Simulation summary

an optimally tuned hybrid (PBE-based) predicts that SrTeO3 in P1, triclinic has a tuned share of exact exchange at short range of 25.9 % and a spread of the Wannier function that it's tuned on of 3.26 Å².

an optimally tuned hybrid (PBE-based) predicts that Zn2GaO2(BO3) in Pbam has a tuned share of exact exchange at short range of 25.4 % and a spread of the Wannier function that it's tuned on of 0.99 Å².

an optimally tuned hybrid (PBE-based) predicts that CsSbAsF7 in P1, triclinic has a tuned share of exact exchange at short range of 44.9 % and a spread of the Wannier function that it's tuned on of 6.82 Å².

an optimally tuned hybrid (PBE-based) gives LaN (lanthanum nitride) in R3m, rhombohedral a tuned share of exact exchange at short range of 10.8 % and a spread of the Wannier function that it's tuned on of 2.70 Å².

an optimally tuned hybrid (PBE-based) predicts that LuAsO4 in I41/a, tetragonal has a tuned share of exact exchange at short range of 29.2 % and a spread of the Wannier function that it's tuned on of 0.90 Å².

an optimally tuned hybrid (PBE-based) predicts that BaBeAlI7 (barium beryllium aluminum iodide) in P1, triclinic has a tuned share of exact exchange at short range of 48.5 % and a spread of the Wannier function that it's tuned on of 2.34 Å².

an optimally tuned hybrid (PBE-based) gives alpha-LiGaO2 a tuned share of exact exchange at short range of 27.2 % and a spread of the Wannier function that it's tuned on of 1.05 Å².

an optimally tuned hybrid (PBE-based) gives CuInSi2As4 in I-4, tetragonal a tuned share of exact exchange at short range of 25.0 % and a spread of the Wannier function that it's tuned on of 3.57 Å².

an optimally tuned hybrid (PBE-based) predicts that AlAsCl6 in P-3 has a tuned share of exact exchange at short range of 39.7 % and a spread of the Wannier function that it's tuned on of 1.30 Å².

an optimally tuned hybrid (PBE-based) gives K2Se3 in Cmc21 a tuned share of exact exchange at short range of 37.7 % and a spread of the Wannier function that it's tuned on of 4.33 Å².

an optimally tuned hybrid (PBE-based) predicts that InTe (indium telluride) in C2/m, monoclinic has a tuned share of exact exchange at short range of 27.4 % and a spread of the Wannier function that it's tuned on of 3.76 Å².

an optimally tuned hybrid (PBE-based) predicts that AgScS2 (silver scandium sulfide) in Fd-3m, cubic has a tuned share of exact exchange at short range of 27.1 % and a spread of the Wannier function that it's tuned on of 2.25 Å².

an optimally tuned hybrid (PBE-based) gives ZnHfN2 (zinc hafnium nitride) in P3m1, trigonal a tuned share of exact exchange at short range of 19.3 % and a spread of the Wannier function that it's tuned on of 1.77 Å².

an optimally tuned hybrid (PBE-based) gives alpha-Hg2MoO4 a tuned share of exact exchange at short range of 38.7 % and a spread of the Wannier function that it's tuned on of 2.50 Å².

an optimally tuned hybrid (PBE-based) gives KAu(SH)2 in C2, monoclinic a tuned share of exact exchange at short range of 39.9 % and a spread of the Wannier function that it's tuned on of 2.12 Å².

an optimally tuned hybrid (PBE-based) gives Ba2TaN3 (barium tantalum nitride) in C2/c, monoclinic a tuned share of exact exchange at short range of 15.5 % and a spread of the Wannier function that it's tuned on of 2.48 Å².